Simulation summary

We ran r2SCAN+rVV10 on Sc₆NiGa₅ [No. 65] and found that its density of states N(E) averaged over approximately E_F ± 0.4 eV is 0.598 states/eV per atom.
We ran hybrid DFT (HSE06) on Ni3Au2CuSn2 [Pm] and found that its density of states N(E) averaged over approximately E_F ± 0.4 eV is 0.363 states/eV per atom.